Computed values

bare GaP(110), recoil ejection of P from the surface, kick along the outward normal to the P atom, which has 3 P-Ga bonds to the surface and lies 0.01 Å below the highest atom, 1.25 nm² cell at 0 K by r2SCAN molecular dynamics (remark: not checked against measurements; from the kinematics of one elastic head-on hit from behind, so not a sputtering threshold) → E_min for He ions to deliver the threshold recoil 19.1 eV, E_min for Ne ions to deliver the threshold recoil 8.09 eV, E_min for Ar ions to deliver the threshold recoil 7.86 eV, E_min for Kr ions to deliver the threshold recoil 9.81 eV, E_min for Xe ions to deliver the threshold recoil 12.5 eV, min. e-beam energy for threshold recoil 99.5 keV